{"formula": "HfOs2 Laves phase", "case": "substitutional tantalum impurity at the hafnium site (TaHf), on 1 of 12 sublattice sites", "xc": "MACE-MPA-0 (machine-learned potential)", "substitution energy [eV]": 0.92}
{"formula": "TaSn2SSe5", "case": "freestanding sheet", "xc": "PBEsol", "near-Fermi-level density of states (DOS, window half-width ≈ 0.4 eV) [states/eV per atom]": 0.248}
{"formula": "CdTe", "sg": "No. 156", "case": "neutral missing cadmium atom (VCd), 36-atom simulation cell, Cd-rich chemical potentials", "xc": "PBEsol", "defect formation enthalpy ΔH_f [eV]": 2.46}
{"formula": "stishovite (SiO2)", "sg": "No. 136", "case": "(110) face, 11.9-Å-thick slab", "xc": "PBEsol", "⟨d_NN⟩ [angstrom]": 1.739, "vertical distance between the film's topmost and bottommost nuclei [angstrom]": 11.39, "shortest nearest-neighbor distance [angstrom]": 1.681}
{"formula": "Sb2Te3", "sg": "No. 166", "case": "freestanding sheet, number of layers: 3", "xc": "HSE06", "electron affinity χ [eV]": 4.19}
{"formula": "Ca2NCl", "sg": "No. 166", "case": "(11-20) face, 5.4-Å-thick slab", "xc": "r2SCAN+D3(BJ)-ATM", "surface formation energy [J m-2]": 1.27}
{"formula": "TaWMo", "sg": "No. 38", "case": "(010) face, 9.0-Å-thick slab", "xc": "PBEsol", "remark": "doubtful: the k-mesh, or the interpolation on it, may be too coarse", "near-Fermi-level density of states (DOS, window half-width ≈ 0.2 eV) [states/eV per atom]": 0.689}
{"formula": "Cs2PbSnBrCl5", "sg": "P4/mmm", "xc": "PBEsol", "volume per atom [Å³ per atom]": 35.2}
{"formula": "TaFe2", "sg": "Fd-3m", "case": "V substituting for Ta, 1 in 8", "xc": "PBEsol", "remark": "doubtful", "near-Fermi-level density of states (DOS, window half-width ≈ 0.4 eV) [states/eV per atom]": 1.280, "spin polarization around the Fermi energy [%]": -9.83, "total magnetization of the cell [μ_B]": 16.77, "highest spin moment of any atom [μ_B]": 1.290}
{"formula": "GaP", "sg": "No. 166", "case": "neutral phosphorus self-interstitial (P_i), supercell size: 28 atoms", "xc": "AM05", "calculated largest energy gap near the Fermi level [eV]": 0.312, "calculated energy gap between occupied and unoccupied states [eV]": 0.000, "lab value": "undoped GaP (phase not stated): band gap 2.32 eV (77 K, indirect)"}
{"formula": "InP", "case": "slab model of the (110) surface, film thickness ~8 Å", "xc": "r2SCAN", "calculated bandgap energy [eV]": 1.61}
{"formula": "Sb8Se6TeS5", "case": "freestanding sheet", "xc": "LDA", "⟨d_NN⟩ [angstrom]": 2.616, "vertical distance between the top and bottom atoms [angstrom]": 10.84, "a [angstrom]": 3.909, "b [angstrom]": 10.93, "mean nearest-neighbour (NN) distance of tellurium for a coordination number of 2 [angstrom]": 2.908, "mean nearest-neighbour (NN) distance of sulfur for a coordination number of 2 [angstrom]": 2.616}